* RhSc₆Sb₂ (P-62m): r²SCAN spin-wave stiffness constant D 418 meV Å², exchange stiffness A 2.8 pJ/m
* Mn₂LiRb₃Br₉ (P-3m1): r²SCAN spin-wave stiffness constant D 180 meV Å², exchange stiffness A 1.5 pJ/m
* Ba2NdIrO6 (Fm-3m): r²SCAN spin-wave stiffness constant D 482 meV Å², exchange stiffness A 2.5 pJ/m
* RuCaO₃ (I4/mcm): r²SCAN spin-wave stiffness constant D 443 meV Å², exchange stiffness A 6.2 pJ/m
* GdNi2O4 (Fd-3m): r²SCAN spin-wave stiffness constant D 100 meV Å², exchange stiffness A 4.8 pJ/m
* Fe₃Hf₅ (P4/mmm): r²SCAN spin-wave stiffness constant D 1340 meV Å², exchange stiffness A 15 pJ/m
* NiBiTeO₆ (P-31c): r²SCAN spin-wave stiffness constant D 956 meV Å², exchange stiffness A 3.4 pJ/m
* Ga₂Sc₃Y (Pmc2₁): r²SCAN spin-wave stiffness constant D 676 meV Å², exchange stiffness A 4.4 pJ/m
* FeCrVNb (F-43m): r²SCAN spin-wave stiffness constant D 3040 meV Å², exchange stiffness A 24 pJ/m
* NiMnZr (Imma): r²SCAN spin-wave stiffness constant D 660 meV Å², exchange stiffness A 16 pJ/m
* Sc6MnGa5 (Immm): r²SCAN spin-wave stiffness constant D 526 meV Å², exchange stiffness A 2.2 pJ/m
* Mn₂Cr₃V₃ (Pmmm): r²SCAN (remark: may be wrong, to judge by measurements) spin-wave stiffness constant D 17800 meV Å², exchange stiffness A 53 pJ/m